crystal; symmetry; method; result
Ba2InSi; Amm2; DFT (r2SCAN); "C11 62.8 GPa; C12 16.8 GPa; C13 9.7 GPa; C22 54.9 GPa; C23 17.6 GPa; C33 35.0 GPa"
Gd5Mo2O12; P1; r2SCAN+U; "C45 0.0 GPa; C46 1.4 GPa; C56 7.0 GPa"
Ba3CoRu2O9; Cmcm; r2SCAN+U; "C44 44.3 GPa; C55 39.5 GPa; C66 59.8 GPa"
PtGeSe; P2_13; DFT (r2SCAN); "C11 271 GPa; C12 67.8 GPa; C44 66.2 GPa"
La2NiIr; P2_1/m; DFT (r2SCAN); "C44 18.6 GPa; C55 21.4 GPa; C66 31.6 GPa; C15 -2.2 GPa; C25 -0.1 GPa; C35 -4.9 GPa"
LaCoSn; C2/m; DFT (r2SCAN); "C11 99.8 GPa; C12 49.7 GPa; C13 13.5 GPa; C22 121 GPa; C23 55.2 GPa; C33 81.4 GPa"
C26H22Cu3N8O10; P-1; r2SCAN+rVV10; "C24 -0.7 GPa; C25 5.4 GPa; C26 2.8 GPa; C34 -0.8 GPa; C35 4.8 GPa; C36 4.0 GPa"
Sr2Au3Al; Pmm2; DFT (r2SCAN); "C11 53.4 GPa; C12 41.5 GPa; C13 36.8 GPa; C22 101 GPa; C23 66.7 GPa; C33 102 GPa"